crystal & symmetry & method & remark & shear modulus (Hill average) [GPa] & Young's modulus (Hill average) [GPa] & highest zone-centre vibration of the computed cell [cm⁻¹] & energy of mixing from Ti2AgAl3 and Ti2CuAl3 in the Cmmm structure [meV/atom] & Poisson's ratio (Hill average) & longitudinal speed of sound in a polycrystal [km/s] \\
\hline
Ti4CuAgAl6 & C2/m & EAM (force field) & doubtful: it relaxed to a cell whose proportions differ from the given one's by over 8% & 25.80 & 68.85 & 304.6 & 3.077 & 0.334 & 4.912 \\